DFT results

Within rev-vdW-DF2, cyclo[CH2CH2CH2CH2CHCH]/Al3Ti(110) adsorption system (Al-terminated surface) (remark: this method missed its lab check) is found to have an adsorption energy E_ads (negative = bound) of -0.58 eV and a formation energy with CH4(g) and H2(g) as reference states of 4.64 eV.
SiH3Me adsorbed on hydroxylated α-Al2O3(0001), with 15.3 bridging OH per nm² (intact molecule, surface coverage 0.73 nm^-2) was studied in ωB97M-V//r²SCAN+rVV10 (remark: not checked against measurements), where its adsorption energy (negative if bound) equals -0.41 eV.
Within RPA@PBEsol//r²SCAN+rVV10, SiH4 adsorbed on amorphous SiO2 with 4.1 OH per nm² (coverage 0.69 per nm², intact) (remark: not checked against measurements; one small patch, and a learned potential made the glass; the surface is metastable, as it has a lower form) is found to have an adsorption energy (negative if bound) of -0.23 eV.
N2O on hydroxylated wurtzite ZnO(0001) (5.6 bridging OH/nm²) (intact molecule, surface coverage 0.92 nm^-2) was studied in ωB97M-V//r²SCAN+rVV10 (remark: not checked against measurements; the slab has an unscreened polarization field), where its adsorption energy (negative if bound) equals -0.34 eV.